Compound & System & Method & Remark & Quadrupole coupling C_Q of ⁶⁷Zn [MHz] \\
\hline
amorphous gallium zinc oxide with an atomic Ga:Zn ratio of 1:5 & Zn atom (bonded to 4 O; 3.49 Å from the defect) at interstitial H (charge -1; as H on metal; nearest metals Zn at 1.6 Å, Zn at 1.7 Å, Zn at 3.1 Å, Zn at 3.5 Å and Ga at 3.5 Å) & LAK on r2SCAN geometries & such values missed their lab check; a learned potential made the glass; usually not the lowest form at this charge; includes a lasting rearrangement of the glass; the sign means little, as η is near 1 & 8.4 \\
amorphous In-Zn oxide (In:Zn = 1:5) & Zn atom (bonded to 3 O; to 4 O without the defect; 1.75 Å from the defect) at an O vacancy (charge 0; the missing O was bonded to 1 In and 3 Zn; nearest metals Zn at 1.7 Å, In at 1.8 Å, Zn at 2.1 Å, Zn at 2.2 Å and Zn at 3.2 Å) & HSE06 on r2SCAN geometries & such values missed their lab check; a learned potential made the glass; includes a lasting rearrangement of the glass & -15.9 \\